Calculated properties

| Crystal | Space group | System | Method | Result |
|---|---|---|---|---|
| bare (111) surface of cubic bixbyite In$_{2}$O$_{3}$ | - | surface In atom (bonded to 5 O, and to N of the adsorbate; 0.9 Å below the adsorbate-free surface's top heavy atom; one of 2 alike) beside intact adsorbed Hf(NEtMe)4, 0.56 nm⁻² coverage | r2SCAN on r2SCAN+rVV10 geometries | ground-state q$_{Bader}$(In) 1.89 e; Bader charge on core-ionised In, counting the hole's positive charge 2.29 e; full span of initial-state In 3d5/2 XPS shifts within the set of like atoms (highest − lowest) 0.07 eV |
| indium phosphide | - | Be$_\text{In}$–O$_\text{P}$, charge 0, atom: In with 1 O at 2.18 Å and 3 P at 2.56 to 2.58 Å, 2.2 Å from the defect | r²SCAN | In Bader charge q (ground state) 1.02 e; shift in the QTAIM atomic charge of In from its value in the defect-free crystal 0.20 e |
| divanadium nitride | P$\bar{3}$1m | In$_\text{N}$ defect, lowest-energy inequivalent site | r²SCAN | In Bader charge -0.91 e; local magnetic moment on In 0 Bohr magnetons; relaxation volume 18.3 Å³; nearest In–V separation 2.35 Å |
| dinickel silicide | Pnma | one extra In atom, occupying a Si site after displacing its Si atom | r²SCAN | In Bader charge 0.57 e; local magnetic moment on In 0 Bohr magnetons; relaxation volume 27.3 Å³; nearest In–Ni separation 2.44 Å; nearest In–Si separation 2.74 Å |
| single In adatom on suspended graphene with one C vacancy, biaxially stretched by 4% | - | in its adsorbed configuration | r2SCAN+rVV10 | q$_{Bader}$(In) 0.64 e; Hirshfeld spin population of In, N↑ − N↓ 0.27 Bohr magnetons; total magnetisation 3 Bohr magnetons; closest In–C distance 2.45 Å |